Computed values

[PBE0-D3(BJ)//ωB97X-D3(BJ)] gas-phase dissociative ionization e⁻ + Ni(CNMe) → Ni⁺ + CNMe + 2 e⁻, CNMe: methyl isocyanide (remark: not checked against measurements): thermodynamic energy threshold E_thr at 0 K = 9.15 eV
[r²SCAN on r²SCAN+rVV10 geometries] pristine (0001) facet of α-phase Al₂O₃, I atom (bonded to Si, and to Al of the surface) of intact adsorbed SiH2I2, surface coverage 0.73 nm⁻² (remark: at best metastable, as a reacted form is lower): Bader effective charge of iodine in the ground state = -0.52 e, Bader charge on I in the core-hole state, including the charge of the hole = 0.10 e, Bader electrons gained by the adsorbate upon core-hole creation (overestimates the charge transfer) = 0.20
[RPBE//r²SCAN+rVV10] fluorinated bixbyite Y2O3(111), with 3.1 bridging F per nm², etch step *YF2 + *O + HF(g) + H2O(g) → *YF2-F + *O-H + H2O(g) (HF splitting its H-F bond over YF2 and O, with H2O as the proton's relay), 1.94 nm² surface cell (remark: not checked against measurements; no saddle was found; the barrier from the intact adsorbed state is unknown): overall activation barrier including product desorption (maximum energy increase from any state to a subsequent one) = 0.58 eV
[transition-state theory on optB88-vdW//r²SCAN+rVV10] amorphous HfO₂ with 6.7 OH per 100 Å² of surface, reaction O-H* + Hf(NMe2)4 → O-Hf(NMe2)3* + HNMe2 (Hf(NMe2)4 = tetrakis(dimethylamido)hafnium) at a full inhibitor layer of pivalic acid (bound by tBuCOOH + OH* → C5H9O2* + H2O; 3.3 per nm²), 1.19 nm² supercell, gas pressure 10 Pa (remark: not checked against measurements; a surface atom is drawn up, over an unknown barrier; an unconfirmed saddle; one patch of a glass that a learned potential made; with estimated vibrations): log10(r_net / s⁻¹) per site at 150 °C, competing reactions neglected = -24.4, log10(r_net / s⁻¹) per site at 250 °C, competing reactions neglected = -20.8, log10(r_net / s⁻¹) per site at 350 °C, competing reactions neglected = -18.3
[vdW-DF2] AlMe2(OiPr) adsorbed on Mo(110), with half a layer of O in threefold hollows (2×1), coverage 0.89 per nm², reacted: split into AlC4H10O (on Mo and O) and CH3 (on Mo), 1 Al-C bond opened (remark: not checked against measurements; counts from the monomer, though the vapour can be largely dimers; other products may be lower): energy change on reactive adsorption of the gas-phase molecule (negative if exothermic) = -2.24 eV
[r²SCAN+rVV10] single Cu atom on free-standing graphene with a V_C monovacancy, 4% biaxial tensile strain, in its adsorbed configuration (remark: this method missed its lab check): absolute out-of-plane displacement from the sheet mid-plane = 0.81 Å
[binary-encounter-Bethe (BEB) theory on Hartree-Fock orbitals with an ωB97M-V threshold] gaseous SbO2(OH), name: hydroxodioxoantimony (remark: not checked against measurements): ionization rate constant K_iz for Maxwellian electrons at T_e = 2 eV = 6.8e-17 m³/s, ionization rate constant K_iz for Maxwellian electrons at T_e = 3 eV = 7.8e-16 m³/s, ionization rate constant K_iz for Maxwellian electrons at T_e = 5 eV = 6.7e-15 m³/s, ionization rate constant K_iz for Maxwellian electrons at T_e = 10 eV = 4.2e-14 m³/s
[B3LYP-D4/C-PCM] third transition state for Si–N bond cleavage by aqueous HF in the silicon nitride cluster model Si(NH₂)F₂-NHSiH₃, 3 further explicit waters, etchant at 1 mol/L, associative path; at this point: 3 H transfers: d(Si–N) for the bond to the leaving group = 1.842 Å, magnitude of the imaginary frequency ν‡ = 699 cm^-1